* monoclinic Sr2PdSn2 (C2/m): DFT (r2SCAN) N(EF) with SOC 0.48 per eV per atom
* hexagonal Ir2ZrSn (P63/mmc): DFT (r2SCAN) N(EF) with SOC 0.56 per eV per atom
* tetragonal BaRhIrGe2 (I-4m2): DFT (r2SCAN) N(EF) with SOC 0.22 per eV per atom
* monoclinic Ca3PtAl3 (C2/m): DFT (r2SCAN) N(EF) with SOC 0.56 per eV per atom, E_coh (SOC) 3.74 eV per atom
* tetragonal Pt3AuBe2 (P4/mmm): DFT (r2SCAN) N(EF) with SOC 0.25 per eV per atom
* ScHf2Co (Pnma): DFT (r2SCAN) N(EF) with SOC 0.90 per eV per atom, E_coh (SOC) 5.30 eV per atom
* monoclinic Ca5Pt4 (C2/m): DFT (r2SCAN) N(EF) with SOC 0.28 per eV per atom, E_coh (SOC) 4.31 eV per atom
* orthorhombic Sr3Pd6Sb5 (Pmmn): DFT (r2SCAN) N(EF) with SOC 0.41 per eV per atom